the lithium neptunium sulfide Li3NpS4 (Pmmm, No. 47) was studied in DFT (LDA) (remark: doubtful: it includes the strain energy of another functional's geometry), where its energy relative to the Fmmm order equals 100.3 meV/atom.